Computed values

Calculations on gaseous SiEt(OMe)3 (name: ethyltrimethoxysilane) with ωB97X-D3(BJ) yield a Si-C distance (center to ligand) of 1.854 Å, a Si-O distance (center to ligand) of 1.637 Å, a smallest C-Si-O angle of 107 degrees, a largest C-Si-O angle of 113 degrees, a smallest O-Si-O angle of 106 degrees and a largest O-Si-O angle of 111 degrees.
With ωB97X-D3(BJ), we obtain for the formation of Si(CH2CH3)(CH3)2(N(CH3)2) and Zn(C2H5)(CH3) by gas-phase ligand metathesis of Si(CH3)3(N(CH3)2) with Zn(C2H5)2 a Si-C distance (reacting bond in the first reactant) of 1.87 Å, a Si-C Mayer bond order (reacting bond in the first reactant) of 1.13, a Hirshfeld charge on the Si in the first reactant of 0.41 e, a Zn-C distance (reacting bond in the second reactant) of 1.96 Å, a Zn-C Mayer bond order (reacting bond in the second reactant) of 0.97 and a Hirshfeld charge on the Zn in the second reactant of 0.48 e.
Calculations on the first-order saddle point on the gas-phase potential energy surface for Al(CH3)3 + cyclo[NHSiH2NHSiH2] → Al(NHSiH2NHSiH2CH3)(CH3)2 (singlet path; second reactant: a molecular model of a silazane ring of two Si; surface modeled: silicon nitride) with ωB97X-D3(BJ) yield a Si-C distance (forming bond) of 2.33 Å and a Si-C Mayer bond order (forming bond) of 0.49.
Calculations on the gas-phase protolysis Si(CH3)3(N(CH3)2) + CH3OH → Si(CH3)2(N(CH3)2)(OCH3) + CH4 with ωB97X-D3(BJ) yield a Si-C distance (reacting bond in the first reactant) of 1.87 Å, a Si-C Mayer bond order (reacting bond in the first reactant) of 1.13, a Hirshfeld charge on the Si in the first reactant of 0.41 e, a H-O distance (reacting bond in the second reactant) of 0.96 Å and a H-O Mayer bond order (reacting bond in the second reactant) of 0.98.
With B3LYP-D4/C-PCM, we obtain for the first transition state in the aqueous cleavage of the Si-C bond of Si(OH)3-CH2Cl (a cluster model of a low-k film, as made or after a plasma) by OH⁻ (3 further explicit waters, etchant at 1 mol/L, associative path; at this point: Si-O forms and H transfer) a Si-C distance (bond to the leaving group) of 1.893 Å, a magnitude of the imaginary frequency of 143 cm-1, a Si-O distance (forming bond) of 2.445 Å and an angle between the forming bond and the bond to the leaving group of 77 degrees.
Calculations on the first-order saddle point on the gas-phase ligand-exchange pathway from Si(CH3)4 + Si2H6 to SiH(CH3)3 + CH3SiH2SiH3 (S = 0 pathway) with ωB97X-D3(BJ) yield a Si-C distance (breaking bond) of 2.18 Å, a Si-C Mayer bond order (breaking bond) of 0.51, a Si-H distance (breaking bond) of 1.64 Å, a Si-H Mayer bond order (breaking bond) of 0.43, a Si-H distance (forming bond) of 1.74 Å and a Si-H Mayer bond order (forming bond) of 0.39.
Calculations on gaseous Si(CF3)3⁻ (singlet, anion of: tris(trifluoromethyl)silicon) with ωB97X-D3(BJ) yield a Si-C distance (center to ligand) of 1.986 Å, a smallest C-Si-C angle of 95 degrees and a largest C-Si-C angle of 96 degrees.
Calculations on the second transition state in the aqueous cleavage of the Si-C bond of Si(OH)3-CH2Si(OH)3 (a cluster model of SiC or SiCO) by OH⁻ (3 further explicit waters, etchant at 1 mol/L, associative path; at this point: Si-C breaks and H transfer) with B3LYP-D4/C-PCM yield a Si-C distance (bond to the leaving group) of 2.793 Å and a magnitude of the imaginary frequency of 217 cm-1.